Calculated properties

Formula, Symmetry, System, Functional, Electronic density of states near the Fermi level (within about 0.2 eV) [states/eV per atom]
Sc3AsTe(010) surface, P21/m, d_slab = 3.9 Å, DFT-PBEsol, 1.060